Calculated properties

crystal & space group & system & method & median heat-carrier speed in the most thermally conductive direction [km s⁻¹] & median heat-carrier lifetime in the most thermally conductive direction [ps] \\
\hline
monoclinic KLaP$_{2}$S$_{6}$ & P2$_{1}$/c, No. 14 & at a temperature of 300 K & DFT (r2SCAN) & 2.0 & 8.2 \\
orthorhombic Sr$_{2}$BN$_{2}$Cl & Pnma, No. 62 & at a temperature of 300 K & DFT (r2SCAN) & 1.6 & 6.2 \\
hexagonal RbSnIO$_{6}$ & P6$_{3}$22, No. 182 & at a temperature of 300 K & DFT (r2SCAN) & 2.2 & 10 \\
alphaII-VO(PO$_{4}$) & - & at a temperature of 600 K & r2SCAN+rVV10 & 2.9 & 3.6 \\